Simulation summary

Si(110) with a single hydrogen atom chemisorbed on each first-layer silicon atom, etch step (*Si)(*SiH)SiCl2 → the surface without it + SiCl2(g) (SiCl2 leaving; once the site has reacted with 1 HCl), 1.25 nm² cell by r2SCAN+rVV10 => μ_⊥(TS) − μ_⊥(initial surface) per cell, positive toward the vacuum 0.13 e Å, dipole moment change Δμ_z per cell (z pointing out of the surface, after minus before the step, any volatile product removed) 0.19 e Å